We ran PET-MAD-S 1.6 (machine-learned potential) on the BaCaAu₂ (110) surface (Fm3̄m, no. 225) (10.7 Å film) and found that its surface energy is 0.44 J/m2. We ran HISS on the (11-20) surface of YNi4ZnSn2 (R-3m) (8.4 Å film) (remark: doubtful: it includes the strain energy of another functional's geometry) and found that its surface energy is 1.43 J/m2. We ran PET-OMat-S (machine-learned potential) on the Sr₂Pt₃Zn₆ (101̄0) surface (P6̄2m, no. 189) (13.3 Å film) and found that its surface energy is 0.74 J/m2. When the Ta₂W (001) surface (I4/mmm, no. 139) (9.8 Å film) is calculated with r²SCAN, the surface energy is 2.88 J/m2. When the Cu₂ZnO₃ (100) surface (Pmmn, no. 59) (3.9 Å film) is calculated with r²SCAN, the surface energy is 1.06 J/m2. When the YAuO₂ (101̄0) surface (R3̄m, no. 166) (10.2 Å film) is calculated with HSE (remark: doubtful: it includes the strain energy of another functional's geometry), the surface energy is 1.94 J/m2. When the Cd₂ZnTe₃ (100) surface (C2, no. 5) (6.7 Å film) is calculated with GGA-PBEsol, the surface energy is 0.31 J/m2. When the (100) surface of CoCuAl (P21/m) (3.8 Å film) is calculated with HSE03 (remark: doubtful: it includes the strain energy of another functional's geometry), the surface energy is 1.71 J/m2. When the WCoNi₂Si₅ (112̄0) surface (P3m1, no. 156) (5.6 Å film) is calculated with GGA-PBEsol, the surface energy is 1.91 J/m2. We ran GGA-PBEsol on the Sc₂Se₃ (010) surface (P2₁/m, no. 11) (7.6 Å film) and found that its surface energy is 0.70 J/m2. When the (10-10) surface of TaAu5 (P-62m) (4.3 Å film) is calculated with optB88-vdW (remark: doubtful: it includes the strain energy of another functional's geometry), the surface energy is 1.59 J/m2. We ran r²SCAN on the (11-20) surface of NiAs-type TiSe (P63/mmc) (10.1 Å film) and found that its surface energy is 0.96 J/m2.